## gas-phase dissociative electron attachment e⁻ + toluene → C7H7⁻ (SMILES Cc1[c]cccc1) + H
ωB97M-V//ωB97X-D3(BJ) results
remark: not checked against measurements
thermochemical threshold energy at 0 K: 3.68 eV

## gas-phase dissociative electron attachment e⁻ + CoMe2 → CoMe⁻ + CH3
PBE0-D3(BJ)//ωB97X-D3(BJ) results
remark: not checked against measurements; a ground state's spin is unsure
thermochemical threshold energy at 0 K: 1.50 eV

## reaction AsCl3(g) + e⁻ → AsCl2(g) + Cl⁻(g)
r2SCAN-D4//ωB97X-D3(BJ) results
remark: not checked against measurements
thermochemical threshold energy at 0 K: -0.40 eV

## gas-phase ion-pair formation e⁻ + RhCp(CO)(NCMe) → RhCp(NCMe)⁻ + CO⁺ + e⁻, NCMe: acetonitrile
PBE0-D3(BJ)//ωB97X-D3(BJ) results
remark: not checked against measurements
thermochemical threshold energy at 0 K: 15.78 eV

## the gas-phase dissociative ionization e⁻ + O2 → O⁺ + O + 2 e⁻, parent molecule: oxygen
ωB97M-V//ωB97X-D3(BJ) results
remark: not checked against measurements; unsure, as CCSD(T) disagrees
thermochemical threshold energy at 0 K: 19.00 eV

## gas-phase dissociative ionization e⁻ + Si(O)Me → SiO + CH3⁺ + 2 e⁻
r2SCAN-D4//ωB97X-D3(BJ) results
remark: not checked against measurements
thermochemical threshold energy at 0 K: 11.25 eV

## reaction FeF2(CO)2(g) + e⁻ → FeF2(CO)⁺(g) + CO(g) + 2e⁻
PBE0-D3(BJ)//ωB97X-D3(BJ) results
remark: not checked against measurements
thermochemical threshold energy at 0 K: 10.32 eV

## formation of the CO⁺/CuCl⁻ ion pair in electron collisions with free CuCl(CO) molecules
r2SCAN-D4//ωB97X-D3(BJ) results
remark: not checked against measurements
thermochemical threshold energy at 0 K: 14.53 eV

## gas-phase dissociative electron attachment e⁻ + In(OEt)3 → In(OEt)2 + OEt⁻
B2GP-PLYP-D3(BJ)//ωB97X-D3(BJ) results
remark: not checked against measurements
thermochemical threshold energy at 0 K: 1.35 eV

## reaction TiCl3(NCO)(g) + e⁻ → TiCl2(NCO)(g) + Cl⁻(g)
r2SCAN-D4//ωB97X-D3(BJ) results
remark: not checked against measurements
thermochemical threshold energy at 0 K: 0.65 eV

## gas-phase dissociative ionization e⁻ + MoMe(CO)2 → MoMe(CO)⁺ + CO + 2 e⁻
B2GP-PLYP-D3(BJ)//ωB97X-D3(BJ) results
remark: not checked against measurements
thermochemical threshold energy at 0 K: 8.87 eV

## the gas-phase dissociative electron attachment e⁻ + NiCl2(thf) → NiCl2⁻ + THF, thf: tetrahydrofuran
PBE0-D3(BJ)//ωB97X-D3(BJ) results
remark: not checked against measurements
thermochemical threshold energy at 0 K: -1.83 eV

## gas-phase ion-pair formation e⁻ + AsMe2(NHMe) → AsMe2⁻ + NHMe⁺ (rearranged) + e⁻
r2SCAN-D4//ωB97X-D3(BJ) results
remark: not checked against measurements
thermochemical threshold energy at 0 K: 8.04 eV

## reaction NbI5(g) + e⁻ → NbI4(g) + I⁻(g)
B2GP-PLYP-D3(BJ)//ωB97X-D3(BJ) results
remark: not checked against measurements
thermochemical threshold energy at 0 K: -1.17 eV

## reaction CF3COF(g) + e⁻ → CF2CFO(g) + F⁻(g), parent molecule: trifluoroacetyl fluoride
CCSD(T)//ωB97X-D3(BJ) results
remark: not checked against measurements
thermochemical threshold energy at 0 K: 1.69 eV

## the gas-phase dissociative electron attachment e⁻ + Mo(EtCp)H2 → Mo(EtCp)H + H⁻
PBE0-D3(BJ)//ωB97X-D3(BJ) results
remark: not checked against measurements; a ground state's spin is unsure
thermochemical threshold energy at 0 K: 2.17 eV

## the gas-phase dissociative ionization e⁻ + Si(O)MeF → Si(O)Me⁺ + F + 2 e⁻
CCSD(T)//ωB97X-D3(BJ) results
remark: not checked against measurements
thermochemical threshold energy at 0 K: 14.58 eV

## dissociative electron attachment to gas-phase IrOBr3 yielding IrBr3⁻ + O
ωB97M-V//ωB97X-D3(BJ) results
remark: not checked against measurements; unsure, as CCSD(T) disagrees; a ground state's spin is unsure
thermochemical threshold energy at 0 K: 0.24 eV

## reaction MoO(OH)2(g) + e⁻ → Mo(OH)2(g) + O⁻(g)
CCSD(T)//ωB97X-D3(BJ) results
remark: not checked against measurements; some of this molecule's thresholds have a large triples correction; a ground state's spin is unsure
thermochemical threshold energy at 0 K: 5.42 eV

## gas-phase dissociative ionization e⁻ + PH2(NEt2) → PH2⁺ + NEt2 + 2 e⁻
r2SCAN-D4//ωB97X-D3(BJ) results
remark: not checked against measurements
thermochemical threshold energy at 0 K: 12.57 eV

## gas-phase ion-pair dissociation e⁻ + CH2I2 → CH2I⁺ + I⁻ + e⁻
ωB97M-V//ωB97X-D3(BJ) results
remark: not checked against measurements
thermochemical threshold energy at 0 K: 7.52 eV

## the gas-phase dissociative electron attachment e⁻ + AlCl(SH) → AlCl⁻ + SH
CCSD(T)//ωB97X-D3(BJ) results
remark: not checked against measurements
thermochemical threshold energy at 0 K: 1.83 eV

## the gas-phase dissociative electron attachment e⁻ + VO(OH)3 → V(OH)3 + O⁻
ωB97M-V//ωB97X-D3(BJ) results
remark: not checked against measurements; unsure, as CCSD(T) disagrees
thermochemical threshold energy at 0 K: 4.21 eV

## the gas-phase dissociative ionization e⁻ + Si(OH)2(OMe) → Si(OH)2 + OCH3⁺ (rearranged) + 2 e⁻
B2GP-PLYP-D3(BJ)//ωB97X-D3(BJ) results
remark: not checked against measurements
thermochemical threshold energy at 0 K: 10.06 eV

## the gas-phase dissociative ionization e⁻ + NiCl2(OH2) → NiCl(OH2) + Cl⁺ + 2 e⁻
PBE0-D3(BJ)//ωB97X-D3(BJ) results
remark: not checked against measurements; the double hybrid and the other functionals disagree
thermochemical threshold energy at 0 K: 16.40 eV

## the gas-phase dissociative electron attachment e⁻ + InCl(NEt2) → InCl + NEt2⁻
r2SCAN-D4//ωB97X-D3(BJ) results
remark: not checked against measurements
thermochemical threshold energy at 0 K: -0.02 eV

## reaction SbFBr(g) + e⁻ → SbF(g) + Br⁻(g)
ωB97M-V//ωB97X-D3(BJ) results
remark: not checked against measurements
thermochemical threshold energy at 0 K: -0.51 eV

## the gas-phase dissociative electron attachment e⁻ + MeN=CH2 → H2CN + CH3⁻, parent molecule: N-methylmethanimine
r2SCAN-D4//ωB97X-D3(BJ) results
remark: not checked against measurements
thermochemical threshold energy at 0 K: 2.88 eV

## dissociative (e,2e) ionization of gas-phase Fe(CO)3(OH2) to CO⁺ and neutral Fe(CO)2(OH2)
B2GP-PLYP-D3(BJ)//ωB97X-D3(BJ) results
remark: not checked against measurements; spin-contaminated
thermochemical threshold energy at 0 K: 15.87 eV

## gas-phase dissociative electron attachment e⁻ + CuF(dmap) → Cu(dmap)⁻ + F, dmap: 1-dimethylamino-2-propoxo
r2SCAN-D4//ωB97X-D3(BJ) results
remark: not checked against measurements
thermochemical threshold energy at 0 K: 4.24 eV

## gas-phase dissociative electron attachment e⁻ + GaCl2(OPh) → GaCl2 + OPh⁻
B2GP-PLYP-D3(BJ)//ωB97X-D3(BJ) results
remark: not checked against measurements
thermochemical threshold energy at 0 K: 0.77 eV

## gas-phase ion-pair formation e⁻ + Ir(OMe)3 → Ir(OMe)2⁻ + OCH3⁺ (rearranged) + e⁻
r2SCAN-D4//ωB97X-D3(BJ) results
remark: not checked against measurements
thermochemical threshold energy at 0 K: 8.69 eV